DFT results

an extra Ni atom in organosilicate glass (SiCOH) with one methyl group to three Si, charge +1, mean over cells' lowest sites; DFT (r2SCAN) (remark: this method missed its lab check; the glass is a bond-switching model); shortest Ni–X distance (X = any atom) 2.03 angstrom
added Ni atom in hydrogenated amorphous silicon carbide with 42% H (SiC:H), charge 0, mean over cells' lowest sites; DFT (r2SCAN) (remark: this method missed its lab check; the glass is a bond-switching model); shortest Ni–X distance (X = any atom) 1.77 angstrom
extra Ni atom in H-free amorphous silicon oxycarbide with 9% C, charge 0, mean over cells' lowest sites; DFT (r2SCAN) (remark: this method missed its lab check; the glass is a bond-switching model); shortest Ni–X distance (X = any atom) 1.96 angstrom
one Ni interstitial in phosphorus-doped silica glass with one P per eight Si, charge +2, mean over cells' lowest sites; DFT (r2SCAN) (remark: this method missed its lab check; the glass is a bond-switching model); shortest Ni–X distance (X = any atom) 1.88 angstrom